Calculated properties

crystal, space group, functional, result
LaAgOSe, P4/nmm, hybrid DFT (HSE06), calculated smallest valence-to-conduction band gap at the same k-point 2.190 eV
W₂IrRu, P4/mmm, revTPSS, V/N 14.5 Å³/atom